Calculated properties

At the DFT-r2SCAN level, an O atom (bonded to 2 In, 1 Ga and 1 Zn at 1.89 to 2.30 Å) in low-density amorphous InGaZnO4 (4.75 g/cm³) (melt-quench model no. 8, without defects) (remark: such values missed their lab check; a learned potential made the glass) shows a quadrupole coupling C_Q of ¹⁷O of -1.84 MHz and a field-gradient asymmetry η of 0.27.